a search for hops corrected in HSE06 (with a learned potential, which alone relaxed some or all structures) gives tetragonal Ca2ZnN2 (I4/mmm, #139) (ion: Cu, by: interstitial, directions: 1) (remark: here with no correction for the supercell's size) a HSE06 migration barrier of interstitial Cu along the lowest-energy path of 1.086 eV.
a search for hops corrected in HSE06 (with a learned potential, which alone relaxed some or all structures) predicts that tetragonal BaMg2(PO4)2 (I41/acd, #142) (remark: here with no correction for the supercell's size) has a HSE06 migration barrier of interstitial Cu along the lowest-energy path of 0.948 eV.
a search for hops corrected in HSE06 (with a learned potential, which alone relaxed some or all structures) predicts that cubic magnesium monoxide (Fm-3m, #225) (ion: Cu, by: interstitial, directions: 1) (remark: here with no correction for the supercell's size) has a HSE06 migration barrier of interstitial Cu along the lowest-energy path of 0.432 eV.
HSE06 (on a learned potential's structures, which DFT didn't relax again where its forces were small, with any size correction from that potential's own relaxations, and in HSE06's lattice) predicts that tetragonal calcium selenate (I41/a, #88) has a HSE06 migration barrier of interstitial Cu along the lowest-energy path of 0.998 eV.